Simulation summary

C-doped stepped Ir(211) (one dopant atom on the Ir site 4.6 Å below the surface), C moves off-site on relaxation / RPBE on rescaled rev-vdW-DF2 geometries (remark: the same calculation in rev-vdW-DF2 missed its lab check on pure metals) / substitution energy E_subst with CH4 gas minus 2 H2 as the C source and solid Ir as the Ir sink 4.32 eV
freestanding HfO2 membrane with (110) faces and 4 cation layers, derived from the tetragonal P42/nmc polymorph, indexed in a 3.6 × 3.6 × 5.2 Å basis, double-sided H2O adsorption, 2 per side per 26 Å² cell / r²SCAN+rVV10 (remark: not checked against measurements) / average metal–oxygen bond distance for surface O bonded to 4 cations 2.22 Å / average Bader charge on surface O atoms bonded to 4 cations -1.33 e / mean bond distance from surface OH to its 2 neighbouring cations 2.21 Å / avg. OH Bader charge (at the surface, bound to 2 cations) -0.68 e
a-InGaZnO4 cooled at a rate of 3 × 10¹² K/s, O atom (bonded to 2 In and 1 Zn at 1.95 to 2.09 Å), defect-free quenched configuration #2 / LAK on r²SCAN geometries (remark: such values missed their lab check; a learned potential made the glass) / ¹⁷O quadrupolar coupling constant C_Q 4.58 MHz
methylated amorphous SiO2 (a model of SiOCH), with 2.8 Si-CH3 and 1.4 OH per nm², bis(ethylcyclopentadienyl)ruthenium adsorbed on a full inhibitor layer of (dimethylamino)trimethylsilane (bound by SiMe3(NMe2) + H* → SiC3H9* + C2H7N; 0.7 per nm²), 1.45 nm² cell / optB88-vdW//r²SCAN+rVV10 (remark: not checked against measurements; one patch of a glass that a learned potential made; the slab may have a lower form) / non-dissociative adsorption energy (negative if bound) -0.98 eV
the reaction C6H6* + O* → cyclo[CCHCHCHCHCH]* + OH* on Mo(321) / rev-vdW-DF2 (remark: not checked against measurements) / reaction energy at infinite separation of the adsorbed species 0.59 eV
H interstitial in amorphous In-Ga-Zn-O (In:Ga:Zn = 3:1:2), 168-atom supercell, sample 5, EF at the CBM, referenced to ½H2 / hybrid DFT (HSE06) (remark: a learned potential made the glass; not checked against measurements; the trap may ionise in a larger cell) / E_form at the most stable site (OH beside 2 trapped e⁻, q = -1) 0.48 eV
initially bare Si(100), with buckled dimers (p(2×2)), after adding 10.2 Cl per nm², one impact of a neutral 25 eV Ar atom, incident along the normal, on a line that passes 1.55 Å from Cl 0.7 Å below the top and 1.81 Å from Cl 1.9 Å below the top, slab at 0 K, depths below the host's highest atom, negative above it / r²SCAN molecular dynamics (remark: one trajectory, not a mean) / projectile depth after 1.2 fs -2.65 Å / projectile depth after 7.1 fs -2.00 Å / projectile depth after 13 fs -1.35 Å / projectile depth after 19.1 fs -0.71 Å / projectile depth after 25.7 fs -0.07 Å / projectile depth after 32.9 fs 0.53 Å
H2PO4⁻-assisted hydrolysis of the Si–O bond in Si(OH)3-OSiH3 (SiO2 cluster model) in aqueous solution, associative pathway, 3 additional explicit waters, etchant concentration 1 mol/L / ωB97M-V/C-PCM//B3LYP-D4 (remark: this method missed its lab check; the change with temperature is unreliable) / lg(k/s⁻¹) per bond from Eyring theory at 80 °C and c(etchant) = 1 mol/L 3.6 / lg(k/s⁻¹) per bond from Eyring theory at 160 °C and c(etchant) = 1 mol/L 3.4
clean Ge0.875Sn0.125(001)-(2×1), coherently strained to the Ge lattice constant (−1.9%), reaction SiH2Cl2(g) → SiHCl2* + H* (dissociative adsorption) at the two atoms of one dimer (bare Ge and bare Ge), slab model with a 2.56 nm² lateral cell / rev-vdW-DF2//r²SCAN+rVV10 (remark: r2SCAN+rVV10 missed its lab check on barriers; one random arrangement of the alloy) / barrier height referenced to the adsorbed state 0.59 eV / ETS relative to separated reactants 0.25 eV / reverse activation energy 1.53 eV / energetic span of the reaction path (largest rise from any state to a later one) 0.59 eV
SiHF2(a) → SiF2(a) + H(a) on the Si-terminated (111) face of NiSi2 / harmonic transition-state theory on optB88-vdW//rev-vdW-DF2 (remark: the same calculation in rev-vdW-DF2 missed its lab check on barriers) / decadic logarithm of the forward rate coefficient in s⁻¹ at 200 °C 2.6 / decadic logarithm of the forward rate coefficient in s⁻¹ at 300 °C 4.3 / decadic logarithm of the forward rate coefficient in s⁻¹ at 400 °C 5.5 / log10(k_rev/s⁻¹) at 300 °C, per site at unit coverages 6.6
an intermediate of the gas-phase silylation RuCp2 + SiH4 → Ru(SiH3)Cp + CpH, singlet, whose only reacting bonds are the old Ru-C and the new Ru-Si / ωB97M-V//ωB97X-D3(BJ) (remark: not checked against measurements) / H(298 K) − ΣH(free reactants, 298 K) 111.9 kJ mol⁻¹
4H polytype of SiC (P6₃mc) with antimony substituted for 6.25% of its silicon atoms (3.0×10²¹ dopants per cm³), ordered neutral k-site dopants, 4 C neighbors, undoped-host lattice (r2SCAN), site sym. 3m, w/o SOC / LAK on r²SCAN geometries (remark: not checked against measurements; another form is close in energy, and other methods may prefer it) / band velocity at EF normalised to the undoped value after correction for band folding by the dopant array 0.98 / Fermi-surface spectral weight of the unfolded band 93 % / Sb contribution to the band at the Fermi level 18 % / projection of the pristine host band onto the atom the dopant replaces, at the Fermi surface 4.6 %